First-principles data

[r2SCAN on HSE06 geometries] wurtzite GaN (P63mc), Mn on Ga's site next to a vacancy of Ga, charge 0, spin 5/2, about Cs symmetry, nucleus: Ga with 4 N at 1.93 to 1.95 Å, 4.51 Å from the atom with the most spin, mean of 2 alike (remark: may be spin-contaminated): quadrupole coupling eQVzz/h of ⁶⁹Ga = 10.5 MHz, net spin on the atom (in its Voronoi cell) = -0.006 electrons